DFT results

a-InGaZnO (In:Ga:Zn = 2:1:1), Zn atom (bonded to 4 O; 3.43 Å from the defect) at interstitial H (charge -1; as H on metal; nearest metals In at 1.8 Å, Ga at 2.4 Å, In at 2.6 Å, In at 3.2 Å and Zn at 3.4 Å); r2SCAN meta-GGA (remark: such values missed their lab check; a learned potential made the glass; usually not the lowest form at this charge; includes a lasting rearrangement of the glass); nuclear quadrupole coupling constant C_Q of ⁶⁷Zn 26.7 MHz; quadrupole asymmetry parameter η 0.51
α-quartz SiO2(0001) with a geminal silanol surface concentration of 9.7 × 10¹⁴ cm⁻², C atom (in C12H31N4W; bonded to 3 H and N; C-N 1.47 Å; one of 2 alike) of reacted W(NtBu)2(NMe2)2 (turned into C12H31N4W (with H from the slab, on O)), coverage 0.70 per nm²; r2SCAN ΔSCF on r2SCAN+rVV10 geometries (remark: its lab check passed, but had no case like this; other products may be lower); C 1s XPS binding energy referred to the vacuum level of the surface before adsorption and calibrated to a single measured peak 291.16 eV
zinc blende ZnO with In on 4.17% of the cation sites and compensating vacancies on 2.08% of the cation sites, stress-free, one quasi-random Zn45In2O48 cell; HSE06 on r2SCAN+rVV10 geometries (remark: this method missed its lab check); computed band-gap energy (counting any defect levels) 2.14 eV
conversion of SiCH3* + H* to CH4* + Si* over IrSi(011) with Si termination (b the shortest axis, c the longest); RPBE//rev-vdW-DF2; ETS − EIS, with the reactants adsorbed separately as the initial state 1.95 eV